First-principles data

compound; case; theory; remark; result
F-43m 3C-SiC with 1.56% Sb occupancy of the Si site (7.6×10²⁰ cm⁻³); periodically repeated neutral dopants, lattice constants fixed at the undoped r2SCAN values, no SOC; HSE06 on r2SCAN geometries; not checked against measurements; EF − E_CBM of the pure host at equal electron concentration with a homogeneous compensating background charge 0.436 eV
Ge:Bi (Fd-3m, 3.12 at.% substitutional, N_Bi = 1.4×10²¹ cm⁻³); periodically repeated neutral dopants, lattice constants fixed at the undoped r2SCAN values, no SOC, L-point conduction band edge; HSE06 on r2SCAN geometries; "not checked against measurements; the sampled k-points may miss some valleys"; EF − E_CBM of the pure host at equal electron concentration with a homogeneous compensating background charge 0.501 eV
InAs (space group F-43m) doped with 2.8×10²⁰ cm⁻³ S occupying 1.56% of the As sublattice; periodic impurity array (q = 0), undoped r2SCAN+rVV10 latt. params., w/o SOC; LAK on r2SCAN geometries; "not checked against measurements; the sampled k-points may miss some valleys"; EF − E_CBM of the pure host at equal electron concentration with a homogeneous compensating background charge 1.072 eV
B-substituted ZnO (P63mc, Zn-site dopant fraction 2.78%, dopant concentration 1.2×10²¹ cm⁻³); periodically repeated neutral dopants, lattice constants fixed at the undoped r2SCAN values, no SOC; TASK on r2SCAN geometries; not checked against measurements; "Fermi level relative to the conduction band minimum in the rigid-band model of the undoped host with the same number of electrons 1.139 eV; rigid-band density of states at the Fermi level of the undoped host at the same electron concentration 2e+21 per eV per cm³"
F-43m 3C-SiC with 1.56% As occupancy of the C site (7.6×10²⁰ cm⁻³); periodically repeated neutral dopants, lattice constants fixed at the undoped r2SCAN values, no SOC; LAK on r2SCAN geometries; "not checked against measurements; the Fermi level is uncertain"; EF − EC 0.368 eV
3C-SiC (F-43m) with P on 3.7% of the C sites (1.8×10²¹ cm⁻³); periodic array of neutral dopants, at the undoped r2SCAN lattice, no spin-orbit coupling; r2SCAN meta-GGA; not checked against measurements; "Fermi level relative to the conduction band minimum in the rigid-band model of the undoped host with the same number of electrons 0.711 eV; rigid-band density of states at the Fermi level of the undoped host at the same electron concentration 4.3e+21 per eV per cm³"
bulk SiGe (F-43m) in which Sb substitutes for 6.25% of the Si (N_Sb = 1.5×10²¹ cm⁻³); long-range-ordered alloy, regularly spaced neutral dopants, constrained to the pristine r2SCAN cell, no SO coupling; r2SCAN meta-GGA; "not checked against measurements; the sampled k-points may miss some valleys"; EF − EC 0.353 eV
GaAs (space group F-43m) doped with 6.9×10²⁰ cm⁻³ Si occupying 3.12% of the Ga sublattice; periodically repeated neutral dopants, lattice constants fixed at the undoped r2SCAN values, no SOC; HSE06 on r2SCAN geometries; not checked against measurements; "Fermi level relative to the conduction band minimum in the rigid-band model of the undoped host with the same number of electrons 0.740 eV; rigid-band density of states at the Fermi level of the undoped host at the same electron concentration 4.4e+21 per eV per cm³"
F-43m 3C-SiC with 1.56% P occupancy of the C site (7.6×10²⁰ cm⁻³); periodically repeated neutral dopants, lattice constants fixed at the undoped r2SCAN values, no SOC; LAK on r2SCAN geometries; not checked against measurements; EF − E_CBM of the pure host at equal electron concentration with a homogeneous compensating background charge 0.411 eV
SiGe (F-43m) with Bi on 0.926% of the Si sites (2.2×10²⁰ cm⁻³); ordered alloy, periodic array of neutral dopants, at the undoped r2SCAN lattice, no spin-orbit coupling; TASK on r2SCAN geometries; not checked against measurements; "Fermi level relative to the conduction band minimum in the rigid-band model of the undoped host with the same number of electrons 0.104 eV; rigid-band density of states at the Fermi level of the undoped host at the same electron concentration 3.1e+21 per eV per cm³"
InGaZnO4 (R3m) with Ti on 6.25% of the In sites (7.7×10²⁰ cm⁻³); crystal with Ga and Zn in separate layers, periodic array of neutral dopants, at the undoped r2SCAN lattice, no spin-orbit coupling; r2SCAN meta-GGA; not checked against measurements; EF − E_CBM of the pure host at equal electron concentration with a homogeneous compensating background charge 1.003 eV
InGaZnO4 (R3m) with Zr on 6.25% of the Ga sites (7.7×10²⁰ cm⁻³); crystal with Ga and Zn in separate layers, periodic array of neutral dopants, at the undoped r2SCAN lattice, no spin-orbit coupling; TASK on r2SCAN geometries; not checked against measurements; EF − E_CBM of the pure host at equal electron concentration with a homogeneous compensating background charge 0.925 eV
bulk InP (F-43m) in which Si substitutes for 6.25% of the In (N_Si = 1.2×10²¹ cm⁻³); periodic impurity array (q = 0), undoped r2SCAN+rVV10 latt. params., w/o SOC; LAK on r2SCAN geometries; not checked against measurements; "Fermi level relative to the conduction band minimum in the rigid-band model of the undoped host with the same number of electrons 0.910 eV; rigid-band density of states at the Fermi level of the undoped host at the same electron concentration 8.1e+21 per eV per cm³"
3C-SiC (space group F-43m) doped with 1.8×10²¹ cm⁻³ Bi occupying 3.7% of the Si sites; periodically repeated neutral dopants, lattice constants fixed at the undoped r2SCAN values, no SOC; LAK on r2SCAN geometries; not checked against measurements; EF − E_CBM of the pure host at equal electron concentration with a homogeneous compensating background charge 0.699 eV
GaAs (space group F-43m) doped with 8.1×10²⁰ cm⁻³ S occupying 3.7% of the As sublattice; periodically repeated neutral dopants, lattice constants fixed at the undoped r2SCAN values, no SOC; r2SCAN meta-GGA; not checked against measurements; "Fermi level relative to the conduction band minimum in the rigid-band model of the undoped host with the same number of electrons 0.783 eV; rigid-band density of states at the Fermi level of the undoped host at the same electron concentration 3.8e+21 per eV per cm³"
bulk InAs (F-43m) in which S substitutes for 6.25% of the As (N_S = 1.1×10²¹ cm⁻³); periodic impurity array (q = 0), undoped r2SCAN+rVV10 latt. params., w/o SOC; HSE06 on r2SCAN geometries; "not checked against measurements; the sampled k-points may miss some valleys"; EF − E_CBM of the pure host at equal electron concentration with a homogeneous compensating background charge 1.519 eV